When a surface Zr atom (bonded to 6 O, and to F of the adsorbate; 1.4 Å below the adsorbate-free surface's top heavy atom; one of 2 alike) beside intact adsorbed SiF4 on bare monoclinic-phase ZrO₂ (1̄11) substrate (coverage = 0.75/nm2) is calculated with r2SCAN ΔSCF on r2SCAN+rVV10 geometries (remark: its lab check passed, but had no case like this; its calibration, in a metal, may not carry over; at best metastable, as a reacted form is lower; less sure for a transition metal in a compound), the BE(Zr 3d5/2) relative to E_vac of the surface prior to adsorption (single-line experimental calibration) is 186.91 eV.